Simulation summary

When V3O7 in C2/c is calculated with r2SCAN+U, the rigidity modulus is 50 GPa and the elastic modulus is 125 GPa.